Simulation summary

triclinic AlPTeSe₃ (No. 1) by r2SCAN+D3(BJ) → conduction-band effective mass 0.56 m₀
tetragonal Sr₃Lu₂O₅Te (No. 123) by r2SCAN → conduction-band effective mass 0.41 m₀
orthorhombic CsRbS₂ (No. 44) by r2SCAN → conduction-band effective mass 0.69 m₀
tetragonal MgAg₂SiSe₄ (No. 121) by rev-vdW-DF2 → conduction-band effective mass 0.12 m₀
monoclinic Mg₃AsBr₃ (No. 6) by r2SCAN → conduction-band effective mass 0.28 m₀
triclinic Be₂SiGeP₃Sb (No. 1) by PBEsol+SOC (remark: doubtful: the gap is so narrow that the bands may be inverted) → conduction-band effective mass 0.27 m₀
monoclinic Ga₃AlSb₃As (No. 8) by TASK → conduction-band effective mass 0.06 m₀
tetragonal Cs₂SbOCl₅ (No. 107) by LDA → conduction-band effective mass 0.66 m₀